Computed values

Compound	Symmetry	System	Theory	Remark	Result
GaMg2	I4/mmm	(100) face	r2SCAN	-	workfunction 3.8 eV
tricadmium silicate	P4/nmm	-	r2SCAN	-	net spin moment 0.0 Bohr magnetons per atom
Si: the Si(001) surface with 2 F and 1 Si added, structure c6ad65	-	-	r2SCAN	-	E − E_start -0.37 eV
Ga-doped Ge (10^19.63 cm⁻³) grown at 850 °C	-	-	r2SCAN	in holes, at the solubility limit	log₁₀(doping limit/cm⁻³) 20.91
ZnSr2N2	I4/mmm	-	HSE06	-	computed band gap 1.7 eV
Ta3KN5	Cmcm	(010) face	PBE	-	surface formation energy 0.6 J m-2
Ag11Sb	C2/m	(001) face	r2SCAN	-	workfunction 4.4 eV
InPdLa	P-62m	(11-21) face	PET-MAD, on structures that it relaxed and DFT didn't	on the LaPd side of (11−21), nearest to Pd	MLIP activation barrier Ea for N2 dissociation from the gas phase at MLIP-optimized geometries 0.36 eV; activation energy for N2* dissociation (ML potential energies and geometries) 0.91 eV; MLIP transition-state energy for N2 dissociation on MLIP-relaxed structures 0.36 eV; co-adsorption energy of neighbouring N2 fragments from a machine-learning interatomic potential at its own optimised geometries -1.00 eV